Calculated properties

orthorhombic AlSiCN (space group Pmn21) by r2SCAN meta-GGA -> shear modulus 160 GPa, modulus of elasticity in tension 386 GPa
orthorhombic CdSiN2 (space group Pna21), start: r²SCAN by G0W0 from r²SCAN -> smallest direct quasiparticle gap from G0W0 on top of r2SCAN 3.64 eV, offset of the smallest direct gap above the band gap in G0W0 starting from r2SCAN 0.55 eV
orthorhombic Co2AlB2 (cobalt aluminum boride) (space group Cmmm), (111) face by r2SCAN meta-GGA (remark: on (111), N next to Al, H to Al, B and Co) -> r2SCAN NH3* dissociation barrier 1.29 eV, energy barrier for dissociating gaseous NH3 on the surface (r²SCAN) 0.32 eV, r2SCAN transition-state energy for NH3 dissociation 0.324 eV
rhombohedral Ba2PI (space group R-3m) by HSEsol -> magnetic moment 0.00 Bohr magnetons per atom